First-principles data

Q: What does PBE give for BaCaRu2O6 (space group Amm2, No. 38)?
A: The formation energy is -1.75 eV/atom.

Task: estimate the LAK result for Ag2TaSbO6 (space group R-3, No. 148) (+5.4% [1-100]/[0001] shear strain).
Answer: calculated band gap 2.16 eV

Task: estimate the PBEsol result for Nb6WC2P5 (space group P3m1, No. 156).
Answer: formation energy -0.73 eV/atom

Task: estimate the B3LYP result for BaCaZr2O6 (space group P4/mmm).
Answer: calculated band gap 5.09 eV

Q: What does PBE give for MgMnF4 (space group Cmmm, No. 65) (cell parameters taken from MgCoF4)?
A: The magnetic moment is 0.83 μB/atom.

Task: estimate the PBEsol result for IrMoO5 (space group Amm2, No. 38).
Answer: density of states within about 0.2 eV of the Fermi level 0.257 states/eV per atom

Q: What does PBEsol give for CdCrO2 (space group P21/m)?
A: The formation energy is -1.13 eV/atom.

Task: estimate the PBEsol result for PdZnPb8 (space group C222, No. 21) ((010)-plane biaxial strain: +0.8%).
Answer: volume 27.6 Å³/atom

Q: What does LDA give for MgZnO2 (space group Cm)?
A: The lattice constant a is 11.58 Å, the lattice constant b is 3.233 Å, the lattice constant c is 7.571 Å, the density is 4.408 g/cm³, the mean distance to the nearest neighbour is 1.948 Å and the β of the conventional cell is 104.0 °.

Q: What does RPBE+U give for SrCaTi2O6 (space group Cmmm, No. 65) ((001)-plane biaxial strain: +1%)?
A: The energy relative to the unstrained cell is 2.016 meV/atom and the mean in-plane stress, positive in tension is 2.587 GPa.

Task: estimate the PBEsol result for In7P4As3 (space group Cm, No. 8) (remark: doubtful: the gap is so narrow that the bands may be crossed or inverted).
Answer: calculated smallest direct gap 0.144 eV

Task: estimate the LDA result for Ga2TeSe (space group R3m, No. 160) (remark: without LO-TO splitting).
Answer: highest zone-center phonon 299 cm-1